Computed values

compound	space group	case	theory	remark	result	measured
SnSi5N8	Pm	+6.75% shear strain between [010] and [001]	LAK	-	theoretical Eg^dir 4.129 eV	-
AlNi3	Cmmm	-	HSE03	-	cell volume per atom 11.0 Å3/atom	-
SiO2	P21	+1.5% shear strain between [100] and [010]	r2SCAN meta-GGA	-	electron effective mass 0.55 m0	SiO2 (amorphous): electron mass = 0.5 m_e (film, tunnelling effective mass, thermally grown thin oxide, Fowler-Nordheim tunnelling)
Hg2ZrSb	I-4m2	-2.4% equibiaxial strain in (001)	HSE06 hybrid DFT	-	density of electronic states g(E) within roughly 0.2 eV on either side of the Fermi level 0.327 states/eV per atom; average vF 6.374 10⁵ m/s; strain energy per atom 14.33 meV atom⁻¹; average in-plane stress (tensile positive) -4.318 GPa	-
InNaAs	C2/m	-	DFT (PBEsol)	without LO-TO splitting	top zone-centre optical mode 207 cm^-1	-
Mn5Pd	P-62m	-	DFT (PBEsol)	-	lowest optical-branch frequency at the BZ center (negative for an imaginary mode) 167.5 cm^-1	-
ZrScCu2Si2	P21/m	-	r2SCAN meta-GGA	-	density of electronic states g(E) within roughly 0.4 eV on either side of the Fermi level 0.430 states/eV per atom	-
Al7P4Sb3	R3	-	vdW-DF-C09	doubtful: it includes the strain energy of another functional's geometry	heat of formation -0.37 eV per atom	-
CBr4 phase II	-	under an applied pressure of 4 GPa	rVV10	-	directional harmonic mean hole mass ⟨1/mh*⟩⁻¹ 3.249 m0	-
Bi2AlS4Cl	C2/m	at 1.5 GPa	PET-MAD-S 1.6 (machine-learned potential)	-	cell volume per atom 22.0 Å3/atom	-
Sn2CaKO6	Cmmm	-	GAM	-	theoretical E_gap 0.00 eV	-
C6H7N3O3	P2_1/c	-	N12	doubtful	electron effective mass 4.92 m0	-
W2CoAl3	R-3m	-	SevenNet-l3i5 (machine-learned potential)	-	cell volume per atom 13.8 Å3/atom	-
B20 CrGe	P213	+0.75% uniaxial strain along [111]	SevenNet-l3i5 (machine-learned potential)	-	cell volume per atom 13.6 Å3/atom	-
Zn2Pb3Te5	R-3m	-	PET-MAD-S 1.6 (machine-learned potential)	-	Hill shear modulus 14.27 GPa; modulus of elasticity (Hill average) 38.68 GPa; elastic constant C11 58.10 GPa; elastic constant C12 41.25 GPa; elastic constant C13 31.87 GPa; elastic constant C33 74.86 GPa	-
AlCoRuTa	Pmmm	-	SOGGA	-	density of electronic states g(E) within roughly 0.2 eV on either side of the Fermi level 0.606 states/eV per atom; average vF 3.313 10⁵ m/s; spin polarization around the Fermi energy 38.11 %; largest atomic spin magnetic moment 0.609 Bohr magnetons	-